Computed values

Calculations on H_i point defect near the interface of a-HfO$_2$ on a-SiO$_2$ (0.8 Å deep in the amorphous SiO$_2$ measured from interface #1, number of bonds: 1 to O for charge +1 e, 1 to Hf for charge -1 e) with HSE06 hybrid DFT (remark: one site in one model; shallow levels aren't counted; includes a wider rearrangement of the stack) yield a stable defect charge at E$_F$ − E$_V$ = 0, with E$_V$ that of a-HfO$_2$ of 1 e and a defect charge state with the Fermi level at the conduction band edge of amorphous HfO$_2$ of -1 e. Calculations on an O vacancy near the interface of amorphous HfO2 on amorphous Al2O3 (3.0 Å into the amorphous HfO2 from interface 2, at a site bonded to 2 Hf) with r2SCAN meta-GGA (remark: one site in one model; shallow levels aren't counted; a lower structure may be missing) yield a stable defect charge at E$_F$ − E$_V$ = 0, with E$_V$ that of a-HfO$_2$ of 2 e and a defect charge state with the Fermi level at the conduction band edge of amorphous HfO$_2$ of 0.00 e.